Computed values

Compound & Symmetry & Case & Theory & Remark & Result \\
\hline
gaseous TaCl(NH2) & - & name: amidochlorotantalum & G0W0@ωB97X-D3(BJ)//ωB97X-D3(BJ) & not checked against measurements; a ground state's spin is unsure; spin-contaminated & binding energy of occupied level 1 (counted from the highest, with levels of like energy grouped) 7.0 eV; binding energy of occupied level 2 (counted from the highest, with levels of like energy grouped) 7.6 eV; binding energy of occupied level 3 (counted from the highest, with levels of like energy grouped) 7.7 eV; binding energy of occupied level 4 (counted from the highest, with levels of like energy grouped) 10.9 eV; binding energy of occupied level 5 (counted from the highest, with levels of like energy grouped) 12.0 eV; binding energy of occupied level 6 (counted from the highest, with levels of like energy grouped) 12.7 eV \\
interstitial O near the interface of amorphous SiO2 on amorphous InGaZnO4 (model 2) & - & 5.2 Å into the amorphous InGaZnO4 from interface 2, bonded to 1 O at charge +2, bonded to 1 Si + 2 Zn at charge -2 & HISS & one site in one model; the defect moves or rebonds away from this site; its depth differs with its charge; the same calculation in HSE06 missed its lab check & effective correlation energy U (charge +1) 0.74 eV; effective correlation energy U (charge 0) 0.51 eV; effective correlation energy U (charge -1) -0.15 eV \\
reaction Ir(acac)(CO)2* → Ir(acac)(CO)* + CO* on Ir(211) precovered with 1.6 acac per nm² & - & 1.82 nm² cell, acac: acetylacetonate & rev-vdW-DF2 & the layer has a lower arrangement that the search missed; the layer rearranges into a higher form than its reference, and a lower one may exist; the search may have missed a lower arrangement of the layer & Ir-C distance in the transition state (breaking bond) 2.27 Å; magnitude of the transition state's imaginary frequency (rigid slab) 107 cm-1; net Bader charge on the adsorbate in the transition state -0.42 e; zero-point correction to the forward barrier -0.01 eV \\
oxygen vacancy near the a-Al$_{2}$O$_{3}$/a-SiO$_{2}$ interface & - & 0.9 Å into the amorphous SiO2 from interface 1, total charge 0, reaction: Si-Si + a free H atom → Si• + H-Si, or a bridge of H & DFT-HSE06 & one path at one site in one model; not checked against measurements & reverse barrier 0.36 eV \\
Mg at the Σ3 (111)[1-10] symmetric tilt grain boundary of bcc W & - & 0.70 nm² per solute atom & DFT-PBEsol & the same calculation in r2SCAN missed its lab check & segregation energy from a substitutional site in bulk W (negative if bound) (most stable site) -0.64 eV \\
amorphous indium-zinc oxide (2:1 In:Zn) & - & O atom (bonded to 2 In and 2 Zn; 3.16 Å from the defect) at interstitial H (charge -1; as H on metal; nearest metals Zn at 1.6 Å, Zn at 1.7 Å, In at 2.9 Å, In at 3.3 Å and Zn at 3.6 Å) & LAK on r2SCAN geometries & such values missed their lab check; a learned potential made the glass; usually not the lowest form at this charge; includes a lasting rearrangement of the glass; the sign means little, as η is near 1 & quadrupole coupling C_Q of ¹⁷O -2.88 MHz \\
β-Si$_{3}$N$_{4}$(0001) with a mixed termination of 6.0 OH nm⁻² and 6.0 NH nm⁻² & - & etch step (*N)2Si(OH)2 + H2O(g) + H2O(g) → (*N)Si(OH)3 + *NH + H2O(g) (H2O breaking the Si-N back bond, with a second H2O as the proton's relay; once the site has reacted with 1 H2O; the site also has a dative bond to *NH2), 1.50 nm² supercell & RPBE//r2SCAN+rVV10 & r2SCAN+rVV10 missed its lab check on barriers; a higher saddle may lie on the way; includes the relief of any strain from the step before; the saddle covers only part of the step; the surface is metastable, as it has a lower form & activation barrier (from the adsorbed state) 1.68 eV; transition-state energy (relative to the separated reactants) 1.17 eV; reverse barrier (from the adsorbed products) 0.46 eV \\
hexagonal CSi & P6$_{3}$mc, #186 & interstitial copper at the (0001) quadruple Shockley stacking fault, (4,4) in Zhdanov notation,, 4H polytype, Zhdanov symbol read towards the Si-terminated face, charge state q = +1 & HSE06 on r2SCAN geometries (VASP) & not checked against measurements; uncertain by about 0.01 eV from the potential step across the fault & segregation energy (on the lowest site near the fault's middle, negative if bound, from the side of the polar fault on which the guest's energy is lower) 0.051 eV \\
aqueous oxidation of the Si-Si bond of SiF3-SiH2CH3 (a cluster model of carbon-doped silicon) by peracetic acid & - & stepwise oxidation mechanism, 3 additional explicit waters, etchant concentration 1 mol/L & B3LYP-D4/C-PCM & this method missed its lab check & Gibbs energy rise at 25 °C (between the two points that set ωB97M-V's barrier) 36.2 kJ/mol \\
Zn_Hf near the a-HfO$_{2}$/a-InGa$_{3}$Zn$_{2}$O$_{8}$ interface & - & z = 0.9 Å into a-HfO$_{2}$ (z = 0 at interface 2), bonding neighbors: 6 O & DFT-HSE06 & one site in one model; involves a charge at which the stack's own anions bond to each other; this method missed its lab check & transition level above valence band of amorphous InGa3Zn2O8 (0/-2) 1.69 eV; transition level below conduction band of amorphous InGa3Zn2O8 (0/-2) 1.17 eV; transition level above valence band of amorphous HfO2 (0/-2) 1.62 eV; transition level below conduction band of amorphous HfO2 (0/-2) 3.93 eV \\
reactant complex of the gas-phase abstraction Cu(Me-amd) + NH2 → Cu(CH3NC(CH2)NCH3) + NH3 & - & doublet; Me-amd: N,N'-dimethylacetamidinate & ωB97X-D3(BJ) & - & C-H distance (bond that the reaction breaks) 1.10 Å; C-H Mayer bond order (bond that the reaction breaks) 0.94; N-H distance (bond that the reaction forms) 6.16 Å; N-H Mayer bond order (bond that the reaction forms) 0.00 \\
the gas-phase dissociation Co(CO)(NO)(NCMe)⁻ (rearranged) → Co(CO)(NO)⁻ + MeCN & - & NCMe: acetonitrile & ωB97M-V//ωB97X-D3(BJ) & not checked against measurements; the double hybrid and the other functionals disagree; the ion may have a lower form; spin-contaminated & dissociation energy at 0 K 0.52 eV \\
the reaction Si2H6* → SiH3SiH2* + H* on Si-terminated C54-TiSi2(111) precovered with 1.7 C6H6 per nm² & - & 1.82 nm² cell & RPBE//rev-vdW-DF2 & an adsorbed state may be short-lived; it may split as it lands; the reactant is unbound in this method, so this means little & activation barrier from the adsorbed reactant 0.03 eV \\
2nd intermediate of H$_{3}$O⁺-mediated acid hydrolysis of the Si–O bond of SiF$_{3}$–OSi(OH)$_{3}$ (cluster model, SiO$_{2}$) in aqueous solution & - & 1 further explicit water, etchant at 1 mol/L, associative path; at this point: adduct & B3LYP-D4/C-PCM & - & Si-O distance (bond to the leaving group) 2.040 Å \\
non-crystalline In$_{2}$O$_{3}$ & - & In atom (neighbours O at 2.11, 2.13, 2.15, 2.19, 2.20 and 2.20 Å; nearest metal In at 3.18 Å; 2.55 Å from the defect) at interstitial H (charge +1; as a hydroxyl; nearest metals In at 2.5 Å, In at 2.6 Å, In at 2.6 Å, In at 3.0 Å and In at 3.4 Å) & DFT-r2SCAN & not checked against measurements; a learned potential made the glass; without the cell's charged background, about 0.2 eV higher per unit of positive charge; with the core hole its sign may differ & initial-state In 1s binding-energy shift (relative to its element's mean in the defect-free film) 0.14 eV; initial-state In 1s binding-energy shift (relative to the same atom without the defect) 0.45 eV \\
amorphous In-Zn oxide (In:Zn = 5:1) & - & O atom (bonded to 4 In; 2.81 Å from the defect) at interstitial H (charge -1; as H on metal; nearest metals In at 1.8 Å, In at 2.3 Å, In at 2.4 Å, In at 3.6 Å and In at 3.7 Å) & DFT-r2SCAN & not checked against measurements; a learned potential made the glass; usually not the lowest form at this charge; includes a lasting rearrangement of the glass; without the cell's charged background, about 0.2 eV higher per unit of positive charge; with the core hole its sign may differ & initial-state O 1s binding-energy shift (relative to its element's mean in the defect-free film) 0.45 eV; initial-state O 1s binding-energy shift (relative to the same atom without the defect) 0.27 eV \\
Sr adatom on a free-standing 1H-MoTe$_{2}$ monolayer containing a single top-layer Te vacancy & - & at the site where it settles coming from above & r2SCAN+rVV10 & - & Bader charge of Sr 1.42 e; Hirshfeld moment of Sr 0.12 μB; net spin moment 2 μB; shortest Sr-Mo distance 3.33 Å; shortest Sr-Te distance 3.52 Å \\
hydroxylated hexagonal La$_{2}$O$_{3}$(0001) surface with 10.0 OH/nm² & - & reaction O-H* + O-Ta(NtBu)(NEt2)2* → (O)2Ta(NtBu)(NEt2)* + HNEt2 (later ligand exchange; following O-H* + Ta(NtBu)(NEt2)3 → O-Ta(NtBu)(NEt2)2* + HNEt2; the grafted Ta is bonded to one O and one OH of the surface), surface cell area 1.20 nm² & ωB97M-V//r2SCAN+rVV10 & not checked against measurements & reaction energy (to the separated products, at the best site found) 0.37 eV \\
gamma-InSe & R3m, #160 & interstitial C atom (C$_{\mathrm{i}}$) & r2SCAN+rVV10 with HSE06 band edges & a lower state may be missing & lowest stable charge -1 e \\
α-cristobalite SiO$_{2}$(101) surface with 4.9 single silanol groups per nm² & - & band of the torsion of OH bonded to Hf (one mode per cell) at the reacting site before the step Hf-O-H* + AlMe3 → Hf-O-AlMe2* + CH4 (earlier: HfCl4 binds at O-H and loses Cl as HCl, then H2O replaces the grafted group's Cl with OH, releasing HCl (three times)), 1.6 nm² supercell & DFT-PBEsol & not checked against measurements; less sure, as it couples to atoms that were held & infrared intensity (per cell, field normal to the surface) 14 km/mol \\
wurtzite GaN & P63mc & Ge on Ga's site next to a vacancy of N, net spin 0 μB at charge +2 and 1 μB at charge +1, in a metastable form at charge +1 & DD-r2SCAN & the pair isn't bound at some charges; such values missed their lab check & vertical emission energy if radiative (electron capture at charge +2) 0.44 eV; vertical photoionization energy (electron release from charge +1) 2.03 eV; vertical emission energy if radiative (hole capture at charge +1) 1.66 eV; vertical photoionization energy (hole release from charge +2) 3.25 eV \\
tetragonal N$_{2}$TaTi & I4$_{1}$/amd, #141 & Sn substituting for Ti (SnTi), ordered phase of the alloy & RPBE on r2SCAN geometries & not checked against measurements & solution energy (against bulk Sn and bulk Ti) 6.46 eV \\
Sn-O bond breaking in Sn(CH$_{3}$)$_{2}$(OH)-OSn(OH)$_{2}$CH$_{3}$ by aqueous HF$_{2}$⁻, as a cluster model of a tin-oxo resist & - & 1 M etchant, 3 more waters treated explicitly, bond from the metal to the incoming group forms first & LC-ωPBE-D3(BJ)/SMD//B3LYP-D4 & this method missed its lab check; the metal has fewer neighbors than in many solids, so may react far more easily than its film; the metal may hold too few waters; ωB97M-V's barriers on metals are below measured ones; forms with a further bridge, which can be much lower, were left out & Gibbs energy barrier at 25 °C (largest rise from the reactants or any minimum reached first) 41.4 kJ/mol; log10 of the Eyring rate per bond in s⁻¹ (25 °C, 1 mol/L of etchant) 5.5 \\
bare C-type (bixbyite) Y$_{2}$O$_{3}$(111) & - & etch step *OH + *OH → *O + H2O(g) (H2O forming from OH and a neighbouring OH; once the site has reacted with 2 HCl), 1.94 nm² supercell & r2SCAN+rVV10 & the initial surface may have a lower form & computed gap of the thin slab with its surface states (before the step) 3.52 eV \\